Simulation summary

HSE06 gives Se_i^{×} in ZnHg4Se2Te3 in #44 (cell size N_atoms = 30) a theoretical largest gap near EF of 0.323 eV and a theoretical HOMO-LUMO gap of 0.323 eV. r2SCAN+SOC predicts that the (0001) facet of Ir2RuSi2 in #164 (film thickness 10.2 Å) has a N(E) within ~0.2 eV of EF of 0.562 states/eV per atom. CAM-B3LYP gives Y substituting for Bi (site 3 of 3) in BiTe in P-3m1 (1 in 18) (remark: doubtful) a theoretical largest gap near EF of 2.070 eV and a theoretical HOMO-LUMO gap of 2.070 eV. PET-OMat-S+D3(BJ) (machine-learned potential) predicts that Ir_Si in CdI2-type silicon disulfide (1 out of 9) has a substitution energy E_sub of 0.7 eV.